Calculated properties

A (0001)-oriented surface of 4H-germanium (20.0 Å film, hydrogen-capped) was studied in PBEsol, where its excess energy per unit surface area vs. the bulk and free H₂ molecules equals 0.295 J m⁻².
Within PBEsol+D3(BJ), a sheet of trigonal C₂As₂Te (P3̄m1, trigonal) (2 layers) is found to have a mean density of states in a window of roughly ±0.2 eV centred on EF of 0.214 states/eV per atom.
Within r2SCAN+rVV10, the (001) surface of Pd2Ga (Pnma) (11.7 Å film) (remark: doubtful: it includes the strain energy of another functional's geometry) is found to have a surface formation energy of 1.86 J m⁻².
Within LDA, a (112̄0)-oriented surface of rhombohedral InGaNAs (R3m, rhombohedral) (5.4 Å film) (remark: doubtful: it includes the strain energy of another functional's geometry) is found to have a surface formation energy of 0.37 J m⁻².